First-principles data

1. CdSn7O8 (Pmm2), sheet, 1 layer: vdW-DF3-opt2 theoretical band-gap energy 1.4 eV